| Formula | Space group | System | Functional | Remark | Result |
|---|---|---|---|---|---|
| dicalcium silicide | #194 | - | DFT-PBE | - | density of states within about 0.2 eV of the Fermi level 0.095 states/eV per atom |
| Mo6SnS8 Chevrel phase | - | uniaxially strained by +0.8% along [0001] | DFT (LDA) | doubtful | density of states within about 0.4 eV of the Fermi level 0.468 states/eV per atom |
| Hf4Nb2CN5 | #164 | - | PET-OMAD-S (machine-learned potential) | - | formation energy -1.5 eV/atom |
| Ni2SSe | #187 | under 3 GPa pressure | PBE+SOC | - | calculated band gap 0.0 eV |
| SnSi7 | #25 | - | DFT-PBE | - | density 2.965 g/cm³; mean distance to the nearest neighbour 2.395 Å; lattice constant a 3.962 Å; lattice constant b 7.935 Å; lattice constant c 5.617 Å; mean distance from the Sn site to its 4 nearest neighbours 2.573 Å |
| VRe2Sn | #40 | - | MACE-MPA-0 (machine-learned potential) | without LO-TO splitting | highest zone-center phonon frequency 268 cm-1 |
| SnGeSi4 | #156 | - | GFN1-xTB (tight binding) | - | volume 24 Å³/atom |
| Sc2Ge2O5 | #164 | - | rev-vdW-DF2 | - | formation energy -2.3 eV/atom |
| CdGeI6 | - | 2D slab, strained +1.6% along both in-plane axes | DFT (LDA) | - | calculated band gap 0.4 eV |
| CaHg2SnO5 | #156 | - | DFT (LDA) | - | calculated band gap 0.0 eV |
| Mn3S2Se | #119 | antiferromagnetic order between adjacent (100) planes | LAK | doubtful: it includes the strain energy of another functional's geometry | energy relative to the ferromagnetic start -97.16 meV per Mn atom |
| Si6GeC5 | #157 | uniaxially strained by -3% along [11-20] | DFT-r2SCAN | - | calculated band gap 1.4 eV |
| WS3 | P4/nmm | - | DFT-r2SCAN | doubtful: it includes the strain energy of another functional's geometry | formation energy -0.1 eV/atom |
| HfGeO4 | P-4m2 | at 5 GPa | GLLB-SC | - | calculated band gap 3.1 eV |
| Ta4Co6RuCu | Cm | - | DFT-PBEsol | - | calculated band gap 0.0 eV |
| YCo4Ge6 | #121 | - | DFT-PBE | - | formation energy -0.4 eV/atom |